DFT results

the reaction Si(CH3)3(N(CH3)2)* → Si(CH3)2(N(CH3)2)* + CH3* on Mo(110); RPBE//rev-vdW-DF2 (remark: not checked against measurements); Δ<sub>r</sub>E for separately adsorbed species -1.10 eV
α-cristobalite SiO2(101) with 4.9 F per nm², ligand transfer F* + AlCl(CH3)2 → Cl* + AlF(CH3)2, which hands Cl to a top Si atom (originally bonded to 3 O and 1 F), 1.63 nm² cell; r2SCAN+rVV10 (remark: not checked against measurements; the by-product is still bonded); energy of reaction from the isolated reactants to the adsorbed products, without desorption -0.03 eV; energy change on desorption of the gaseous product 0.35 eV
dissociation of adsorbed Ir(CF<sub>3</sub>C(O)CC(CF<sub>3</sub>)O)(CO)<sub>2</sub> into adsorbed Ir(CO)<sub>2</sub> and adsorbed CF<sub>3</sub>C(O)CC(CF<sub>3</sub>)O on Ir(111); optB88-vdW//rev-vdW-DF2 (remark: this method puts whole depositions too far uphill); Δ<sub>r</sub>E for separately adsorbed species 0.08 eV
decomposition of adsorbed cyclo[C(CCH)CCHCHCHCH] to adsorbed cyclo[CCCHCHCHCH] and adsorbed CHC on Ru(10-15); r2SCAN+rVV10//rev-vdW-DF2 (remark: not checked against measurements); Δ<sub>r</sub>E for separately adsorbed species -0.04 eV
otherwise adsorbate-free Si<sub>0.5</sub>Ge<sub>0.5</sub>(001) 2×1 surface, epitaxially strained to Si (−2.0%), reaction SiH2Cl* → SiH2* + Cl* (decomposition of an adsorbed fragment; the group's Cl moves to a surface Si atom that is three or more bonds from its site, and its Si atom bonds to a surface Ge atom that is two bonds from its site) at the two atoms of one dimer (Si-SiH2Cl and Si-Cl), 2.36 nm² supercell; r2SCAN+rVV10 (remark: not checked against measurements; one random arrangement of the alloy; the reference surface relaxed to a lower form); ΔE to the best-site product found -0.55 eV
H-covered 4H-SiC(000-1) with bilayer steps, apart from the reacting sites, reaction SiH2Cl* + H* → SiH2* + HCl(g) (elimination from an adsorbed fragment; the group's Cl leaves with the other site's H, and its Si atom bonds to that site) at an atom of a step's edge and the lower terrace's nearest (Si-SiH2Cl and C-H), 2.62 nm² supercell; r2SCAN+rVV10 (remark: not checked against measurements); energy of reaction to the separated products 1.80 eV; reaction energy ΔE before by-product desorption, products adsorbed 1.51 eV; ΔE<sub>des</sub> of the gaseous product 0.29 eV
surface reaction NH<sub>3</sub>* → NH<sub>2</sub>* + H* on the Al-terminated γ-TiAl(110) surface; RPBE//rev-vdW-DF2 (remark: not checked against measurements); Δ<sub>r</sub>E for separately adsorbed species -0.42 eV
amorphous HfO2 with 6.7 OH per nm², reaction Hf(NMe2)4 → HfC8H24N4(H)* (in which the surface's O-H bond parts, with what it took from the surface in brackets; Hf(NMe2)4 = tetrakis(dimethylamido)hafnium) at a full inhibitor layer of pyrrole (bound by pyrrole + OH* → C4H4N* + H2O; 3.3 per nm²), 1.19 nm² cell; ωB97M-V//r2SCAN+rVV10 (remark: not checked against measurements; one patch of a glass that a learned potential made); adsorbed-product state energy with respect to the isolated reactants -2.04 eV
reaction H2O* + Cl* → HCl* + OH* on Mo/Si-terminated tetragonal MoSi2(110); optB88-vdW//rev-vdW-DF2 (remark: not checked against measurements); Δ<sub>r</sub>E for separately adsorbed species 0.82 eV
clean Pt(111) surface, reaction [C6H15O3Si]* + MoO2Cl2 → Cl* + [C6H15O3Si]MoO2Cl* at a full inhibitor layer of trimethoxy(propyl)silane (bound by Si(nPr)(OMe)3 → SiC6H15O3* + ½ H2; 1.8 per nm²), surface cell area 1.67 nm²; r2SCAN+rVV10 (remark: not checked against measurements); adsorbed-product state energy with respect to the isolated reactants -1.20 eV
CH<sub>3</sub>Cl(a) → CH<sub>3</sub>(a) + Cl(a) on TiN(100)-N/Ti; rev-vdW-DF2 (remark: not checked against measurements); Δ<sub>r</sub>E for separately adsorbed species -1.43 eV
amorphous Si3N4 with 4.3 NH2 and 4.3 NH per nm², reaction Mo(MeCp)(CO)2(NO) → Mo(MeCp)(CO)(NO)* + CO (Mo(MeCp)(CO)2(NO) = dicarbonyl(methylcyclopentadienyl)(nitrosyl)molybdenum), 1.16 nm² cell; r2SCAN+rVV10 (remark: not checked against measurements; its edge-sharing tetrahedra may be unusually reactive; one patch of a glass that a learned potential made; the slab has a lower form); adsorbed-product state energy with respect to the isolated reactants 0.04 eV; reaction energy from the separated reactants to the separated products 0.24 eV; gaseous product desorption energy 0.20 eV
a-Al<sub>2</sub>O<sub>3</sub> with a surface OH coverage of 7.2 per nm², reaction O-H* + AlMe3 → O-AlMe2* + CH4 (AlMe3 = trimethylaluminium) at a full inhibitor layer of acetic acid (bound by AcOH + OH* → C2H3O2* + H2O; 5.4 per nm²), less one molecule per cell,, surface cell area 1.11 nm²; optB88-vdW//r2SCAN+rVV10 (remark: not checked against measurements; one patch of a glass that a learned potential made; the reference layer relaxed to a lower form; the slab has a lower form); adsorbed-product state energy with respect to the isolated reactants -2.45 eV; reaction energy from the separated reactants to the separated products -2.29 eV
bare W(110), reaction HfCl4 → HfCl3* + Cl* at a full inhibitor layer of 1,3-dimethylimidazol-2-ylidene (bound by IMe → C5H7N2* + ½ H2; 3.4 per nm²), 1.48 nm² cell; r2SCAN+rVV10 (remark: not checked against measurements; the inhibitors move aside, over an unknown barrier); adsorbed-product state energy with respect to the isolated reactants -0.59 eV
the reaction CH2CCHCCH2* → CH2CCHCCH* + H* on Al-terminated RuAl(100); r2SCAN+rVV10//rev-vdW-DF2 (remark: not checked against measurements); Δ<sub>r</sub>E for separately adsorbed species 0.09 eV
the reaction SiHN(CH3)2* → N(CH3)2* + SiH* on Si-terminated TaSi2(10-12); r2SCAN+rVV10//rev-vdW-DF2 (remark: not checked against measurements); Δ<sub>r</sub>E for separately adsorbed species -0.36 eV
H-Si(110) surface with each top Si atom singly terminated, etch step (*Si)(*SiH)SiF2 → the surface without it + SiF2(g) (SiF2 leaving; once the site has reacted with 1 HF), cell area 1.25 nm²; HSE06-D3(BJ)//r2SCAN+rVV10 with a ωB97M-V cluster correction (remark: r2SCAN+rVV10 missed its lab check on desorption); reaction energy for infinitely separated products 1.73 eV; E<sub>des</sub> of the gaseous product 0.34 eV
otherwise clean Ge(001)-2×1, reaction H* + H* → H2(g) (recombinative desorption) at neighbouring atoms of two dimers in one row (Ge-H and Ge-H), 2.56 nm² cell; r2SCAN+rVV10 (remark: not checked against measurements); energy of reaction to the separated products 1.01 eV; reaction energy ΔE before by-product desorption, products adsorbed 0.95 eV; ΔE<sub>des</sub> of the gaseous product 0.06 eV
the reaction CCHCH2CCCH2CHC* → CCHCH2CCCHCHC* + H* on Rh(211); rev-vdW-DF2 (remark: not checked against measurements); Δ<sub>r</sub>E for separately adsorbed species -0.51 eV
Ta(110) with 0.8 Cl per nm² on its terrace, etch step *TaCl4 + *Cl → TaCl5(g) (the Ta is an adatom, and takes Cl from the terrace), 1.23 nm² cell; RPBE//r2SCAN+rVV10 (remark: not checked against measurements; its electronic state is in doubt; the initial surface has a lower form); E<sub>rxn</sub> to the adsorbed product (lowest-energy configuration found) 0.40 eV
formation of AlCl* and CH<sub>3</sub>CH(CH<sub>3</sub>)O* from Al(CH<sub>3</sub>CH(CH<sub>3</sub>)O)Cl* on the Al<sub>3</sub>Ti(110) surface terminated by aluminum; r2SCAN+rVV10//rev-vdW-DF2 (remark: this method puts whole depositions too far uphill); Δ<sub>r</sub>E for separately adsorbed species 0.58 eV
the reaction Al(CH3CH(CH2)CH3)2F* → Al(CH3CH(CH2)CH3)F* + CH3CH(CH2)CH3* on Al/Ni-terminated NiAl(110); r2SCAN+rVV10//rev-vdW-DF2 (remark: this method puts whole depositions too far uphill); Δ<sub>r</sub>E for separately adsorbed species 0.09 eV
CH<sub>2</sub>CNCH(a) → CHCNCH(a) + H(a) on IrAl(110)-Al/Ir; RPBE//rev-vdW-DF2 (remark: not checked against measurements); Δ<sub>r</sub>E for separately adsorbed species -0.01 eV